Simulation summary

formula & system & method & remark & result \\
\hline
H-terminated Si$_{0.5}$Ge$_{0.5}$(100)-(2×1) (one H per dimer atom) & RuO4 adsorbed, 1.22 nm² cell, gas at 10 Pa & transition-state theory on rev-vdW-DF2//r2SCAN+rVV10 & not checked against measurements; a lower, reacted state exists; one random arrangement of the alloy & log₁₀ of the equilibrium fractional surface coverage of the undissociated molecule at 250 °C, reactions excluded -7.9 \\
clean ruthenium (0001) surface & reaction TiBr4 → TiBr3* + Br* at a full inhibitor layer of aniline (bound by aniline → C6H6N* + ½ H2; 1.9 per nm²), 1.57 nm² cell, gas at 10 Pa & transition-state theory on optB88-vdW//r2SCAN+rVV10 & not checked against measurements; from a constrained structure, not a true saddle; with estimated vibrations & common logarithm of the net per-site reaction rate in s⁻¹ at 250 °C, competition from other reactions ignored 4.1; common logarithm of the net per-site reaction rate in s⁻¹ at 400 °C, competition from other reactions ignored 4.0; common logarithm of the net per-site reaction rate in s⁻¹ at 550 °C, competition from other reactions ignored 4.0 \\
bare W(110) & reaction C9H13O3Si* + H2O → SiPh(OMe)3 + OH* at a full inhibitor layer of trimethoxy(phenyl)silane (bound by SiPh(OMe)3 → SiC9H13O3* + ½ H2; 1.3 per nm²), 1.48 nm² cell & rev-vdW-DF2//r2SCAN+rVV10 & r2SCAN+rVV10 missed its lab check on layers' densities and losses; some of the layer's molecules broke further as it was packed & ΔE$_{r}$ for forming the adsorbed products from the non-interacting reactants -1.38 eV; ΔE, separated reactants → separated products 1.72 eV; ΔE$_{des}$ (gaseous product) 3.11 eV \\
wurtzite-structure (B4) CoO(0001) with 5.7 bridging OH per nm², standing in for the native oxide of cobalt & reaction O-H* + Ru(tmm)(CO)3 → O-Ru(CO)3(tmm·H)* (Ru(tmm)(CO)3 = tricarbonyl(trimethylenemethane)ruthenium) at a full inhibitor layer of 3-hexyne (bound by hexyne + H* → C6H11*; 2.8 per nm²), less one molecule per cell,, 1.40 nm² cell & r2SCAN+rVV10 & - & Bader charge on the reacting O atom in the transition state -1.18 e; Bader charge on the reacting H atom in the transition state 0.33 e; Bader charge on the reacting Ru atom in the transition state 1.06 e; Bader charge on the reacting C atom in the transition state -0.26 e \\
β-Si3N4(0001) with 6.0 OH and 6.0 NH per nm², carrying the product of O-H* + Mo(NtBu)2(NMe2)2 → O-Mo(NtBu)2(NMe2)* + HNMe2 & reaction Mo(NtBu)2(NMe2)* + H2 → MoH(NtBu)(NHtBu)(NMe2)*, 1.50 nm² cell, gas at 10 Pa & transition-state theory on rev-vdW-DF2//r2SCAN+rVV10 & not checked against measurements; a lower path may exist; the precursor's own reaction is doubtful; the slab has a lower form; with estimated vibrations & log k (base 10, k in s⁻¹) for the surface reaction from the adsorbed state at 250 °C -4.0 \\
a-HfO$_{2}$ slab with 6.7 surface OH per nm² & reaction O-H* + HfCl4 → O-HfCl3* + HCl at a full inhibitor layer of benzoic acid (bound by PhCOOH + OH* → C7H5O2* + H2O; 5.0 per nm²), less one molecule per cell,, 1.19 nm² cell & optB88-vdW//r2SCAN+rVV10 & not checked against measurements; a surface atom is drawn up, over an unknown barrier; one patch of a glass that a learned potential made; the inhibitors move aside, over an unknown barrier & ΔE, separated reactants → separated products 0.32 eV \\
clean molybdenum (110) surface & Mo(CO)6 adsorbed on a full inhibitor layer of benzenethiol (bound by PhSH → C6H5S* + ½ H2; 2.0 per nm²), less one molecule per cell,, 1.54 nm² cell, gas at 10 Pa & transition-state theory on rev-vdW-DF2//r2SCAN+rVV10 & not checked against measurements; the adsorbed molecule has taken so much charge that it has all but reacted; with estimated vibrations & log₁₀ of the equilibrium fractional surface coverage of the undissociated molecule at 250 °C, reactions excluded 0.0 \\
amorphous SiO2 with 4.1 OH per nm² & reaction O-[C3H9Si]* + AlH3(NMe3) → O-AlH2(NMe3)* + [C3H9Si]H (AlH3(NMe3) = trihydrido(trimethylamine)aluminium) at a full inhibitor layer of (dimethylamino)trimethylsilane (bound by SiMe3(NMe2) + H* → SiC3H9* + C2H7N; 2.8 per nm²), 1.45 nm² cell, gas at 10 Pa & transition-state theory on HSE06-D3(BJ)//r2SCAN+rVV10 & not checked against measurements; one patch of a glass that a learned potential made; the slab has a lower form; with estimated vibrations & log k (base 10, k in s⁻¹) for the surface reaction from the adsorbed state at 250 °C 1.4 \\
hydroxylated wurtzite ZnO(0001), with 5.6 bridging OH per nm² & reaction SiMe3(NMe2) → SiMe3* + NMe2* (SiMe3(NMe2) = (dimethylamino)trimethylsilane), 1.08 nm² cell & HSE06-D3(BJ)//r2SCAN+rVV10 & r2SCAN+rVV10 missed its lab check on barriers; a lower path may exist; an unconfirmed saddle; includes a rearrangement of the surface; the polar slab has an unscreened field; the saddle may be that of another motion & energy barrier with respect to the adsorbed state 0.64 eV \\
bare TiN(100) & reaction [C2H5S]* + Ru(EtCp)2 → EtCp* + [C2H5S]Ru(EtCp) (Ru(EtCp)2 = bis(ethylcyclopentadienyl)ruthenium) at a full inhibitor layer of ethanethiol (bound by EtSH → C2H5S* + ½ H2; 5.0 per nm²), 1.78 nm² cell, gas at 10 Pa & transition-state theory on r2SCAN+rVV10 & not checked against measurements; a higher saddle may lie on the way; no saddle was found; other bonds change too; the products lie above the transition state; with estimated vibrations & common logarithm of the net per-site reaction rate in s⁻¹ at 150 °C, competition from other reactions ignored -41.6; common logarithm of the net per-site reaction rate in s⁻¹ at 250 °C, competition from other reactions ignored -33.0; common logarithm of the net per-site reaction rate in s⁻¹ at 350 °C, competition from other reactions ignored -27.2 \\
Si(110), with one H on each top Si atom & reaction Ge2H6 → GeH2(GeH3)* + H* (opening one of the surface's Si-Si bonds), 1.25 nm² cell, gas at 10 Pa & transition-state theory on ωB97M-V//r2SCAN+rVV10 & r2SCAN+rVV10 missed its lab check on sticking probabilities; a higher saddle may lie on the way; other bonds change too & Arrhenius activation energy of the reaction from the adsorbed state at 250 °C 2.65 eV; log k (base 10, k in s⁻¹) for the surface reaction from the adsorbed state at 250 °C -13.6; common logarithm of the rate coefficient for the reverse process (per second) at 250 °C -4.8; log10 of the forward turnover frequency in s⁻¹ at 250 °C, neglecting the reverse reaction -22.6 \\
clean copper (111) surface & reaction C4H11O3Si* + H2 → Si(nBu)(OH)3 + H* at a full inhibitor layer of butyltrihydroxysilane (bound by Si(nBu)(OH)3 → SiC4H11O3* + ½ H2; 5.4 per nm²), 1.48 nm² cell & optB88-vdW//r2SCAN+rVV10 & r2SCAN+rVV10 missed its lab check on layers' densities and losses; the reference surface relaxed to a lower form & ΔE$_{r}$ for forming the adsorbed products from the non-interacting reactants 0.51 eV; overall reaction energy, separated reactants to separated products (annealed surface) 1.57 eV \\
Cu$_{2}$O(100) with 5.6 bridging OH per nm² (a model of copper's native oxide), carrying the product of O-H* + MoO$_{2}$Br$_{2}$ → O-MoO$_{2}$Br* + HBr & reaction MoO2Br* + H2 → MoHOBr(OH)*, 1.43 nm² cell & optB88-vdW//r2SCAN+rVV10 & not checked against measurements; the path was followed in a higher electronic state & ΔE$_{r}$ for forming the adsorbed products from the non-interacting reactants 0.47 eV \\
amorphous Al2O3 with 7.2 OH per nm², carrying the product of O-H* + Ru(acac)2(CO)2 → O-Ru(acac)(CO)2* + Hacac & reaction Ru(acac)(CO)2* + H2 → RuH(CO)2* + Hacac, 2.22 nm² cell & r2SCAN+rVV10 & one patch of a glass that a learned potential made; the slab has a lower form & Bader charge on the reacting Ru atom in the transition state 1.20 e \\
hydroxylated monoclinic ZrO2(-111), with 4.5 bridging OH per nm² & reaction O-H* + Ru(EtCp)(dmpd) → O-Ru(dmpd)* + EtCpH (Ru(EtCp)(dmpd) = (2,4-dimethylpentadienyl)(ethylcyclopentadienyl)ruthenium), 1.33 nm² cell, gas at 10 Pa & transition-state theory on ωB97M-V//r2SCAN+rVV10 & r2SCAN+rVV10 missed its lab check on sticking probabilities; crowded by its periodic images & common logarithm of the net per-site reaction rate in s⁻¹ at 150 °C, competition from other reactions ignored -17.7; common logarithm of the net per-site reaction rate in s⁻¹ at 250 °C, competition from other reactions ignored -13.4; common logarithm of the net per-site reaction rate in s⁻¹ at 350 °C, competition from other reactions ignored -10.5; common logarithm of the net per-site reaction rate in s⁻¹ at 450 °C, competition from other reactions ignored -8.8 \\
amorphous MoO3 with 4.1 OH per nm² (a model of molybdenum's native oxide), carrying the product of O-H* + Ru(dmpd)2 → O-Ru(dmpd)* + Hdmpd & reaction Ru(dmpd)* + H2 → RuH(dmpd)* + H* (with that H on an atom that held the fragment), 1.46 nm² cell & optB88-vdW//r2SCAN+rVV10 & not checked against measurements; from a constrained structure, not a true saddle; one patch of a glass that a learned potential made; the precursor's own reaction is doubtful & energy barrier with respect to the adsorbed state 1.09 eV; apparent activation energy relative to the separated reactants 0.93 eV \\
amorphous TiO$_{2}$ (4.1 OH per nm²) that has undergone O-H* + MoO$_{2}$Br$_{2}$ → O-MoO$_{2}$Br* + HBr & reaction MoO2Br* + H2 → MoHO2* + HBr, 1.46 nm² cell & r2SCAN+rVV10 & one patch of a glass that a learned potential made; the precursor's own reaction is doubtful & d$_{TS}$(H–Br) of the bond formed in the reaction 1.82 angstrom; d$_{TS}$(Mo–H) of the bond formed in the reaction 1.88 angstrom; transition-state distance of the cleaved H-H bond 0.93 angstrom; d$_{TS}$(Mo–Br) of the bond cleaved in the reaction 3.07 angstrom; lower bound on the imaginary frequency of the transition state 196 cm⁻¹; ZPE correction to E$_{TS}$ (reference: separated reactants) 0.11 eV \\
a-InGaZnO$_{4}$ slab with 6.9 surface OH per nm² & reaction O-H* + MoF6 → O-MoF5* + HF (with that O pulled off the surface in the product's settled form), 1.16 nm² cell & r2SCAN+rVV10 & one patch of a glass that a learned potential made; other bonds change too; the slab has a lower form & d$_{TS}$(H–F) of the bond formed in the reaction 1.04 angstrom; d$_{TS}$(Mo–O) of the bond formed in the reaction 1.74 angstrom; d$_{TS}$(O–H) of the bond cleaved in the reaction 1.33 angstrom; lower bound on the imaginary frequency of the transition state 64 cm⁻¹ \\
uncovered t-W$_{2}$N(001), β-Mo$_{2}$N prototype & MoO2Cl2 adsorbed on a full inhibitor layer of (dimethylamino)trimethylsilane (bound by SiMe3(NMe2) → SiC5H14N* + ½ H2; 2.0 per nm²), 1.46 nm² cell, gas at 10 Pa & transition-state theory on r2SCAN+rVV10 & not checked against measurements; its electronic state is in doubt; the slab has a lower form; with estimated vibrations & log₁₀ of the equilibrium fractional surface coverage of the undissociated molecule at 400 °C, reactions excluded 0.0 \\
bare TaN(100), cubic phase, distorted & MoCl5 adsorbed on a full inhibitor layer of bis(dimethylamino)dimethylsilane (bound by SiMe2(NMe2)2 → SiC4H12N* + C2H6N*; 1.3 per nm²), 1.54 nm² cell & transition-state theory on rev-vdW-DF2//r2SCAN+rVV10 & not checked against measurements; its electronic state is in doubt; the ideal slab's distortion is peculiar to this cell; with estimated vibrations & Arrhenius activation energy of molecular desorption at 400 °C 5.16 eV; log10(k$_{des}$/s⁻¹) for molecular desorption at 250 °C -30.1; log10(k$_{des}$/s⁻¹) for molecular desorption at 400 °C -19.0; log10(k$_{des}$/s⁻¹) for molecular desorption at 550 °C -12.0 \\
amorphous Si$_{2}$N$_{2}$O substrate exposing 1.7 NH$_{2}$, 3.4 OH and 3.4 NH sites per square nanometer & reaction O-[C3H9Si]* + Hf(NMe2)4 → O-Hf(NMe2)3* + [C3H9Si]NMe2 (Hf(NMe2)4 = tetrakis(dimethylamido)hafnium) at a full inhibitor layer of (dimethylamino)trimethylsilane (bound by SiMe3(NMe2) + H* → SiC3H9* + C2H7N; 2.5 per nm²), 1.18 nm² cell, gas at 10 Pa & transition-state theory on optB88-vdW//r2SCAN+rVV10 & not checked against measurements; an unconfirmed saddle; its edge-sharing tetrahedra may be unusually reactive; one patch of a glass that a learned potential made; the slab has a lower form; with estimated vibrations & common logarithm of the net per-site reaction rate in s⁻¹ at 150 °C, competition from other reactions ignored -31.4; common logarithm of the net per-site reaction rate in s⁻¹ at 250 °C, competition from other reactions ignored -27.2; common logarithm of the net per-site reaction rate in s⁻¹ at 350 °C, competition from other reactions ignored -24.3 \\
bare Rh(111) & MoO2Cl2 adsorbed on a full inhibitor layer of aniline (bound by aniline → C6H6N* + ½ H2; 3.0 per nm²), 0.99 nm² cell & r2SCAN+rVV10 & not checked against measurements; r2SCAN+rVV10's magnetism here may be an artefact & ΔE$_{ads}$ for the molecularly adsorbed state (negative = stable) -1.09 eV \\
NiSi(010) (bare, space group Pnma, shortest axis b) & reaction MoO2Cl2 → MoO2Cl2* (between the inhibitors) at a full inhibitor layer of butanethiol (bound by BuSH → C4H9S* + H*; 4.4 per nm²), less one molecule per cell,, 1.13 nm² cell & r2SCAN+rVV10 & not checked against measurements; the reference layer relaxed to a lower form; the slab has a lower form; the top may be a constrained point on the way into the layer & apparent activation energy relative to the separated reactants -0.41 eV; energy barrier with respect to the adsorbed state 0.27 eV \\
amorphous WO$_{3}$ with 4.1 OH/nm² (model of the native oxide on W) & HfCl4 adsorbed on a full inhibitor layer of trimethoxy(propyl)silane (bound by Si(nPr)(OMe)3 + H* → SiC5H13O2* + CH4O; 2.0 per nm²), 1.46 nm² cell, gas at 10 Pa & transition-state theory on rev-vdW-DF2//r2SCAN+rVV10 & not checked against measurements; one patch of a glass that a learned potential made; with estimated vibrations & log₁₀ of the equilibrium fractional surface coverage of the undissociated molecule at 250 °C, reactions excluded -7.4 \\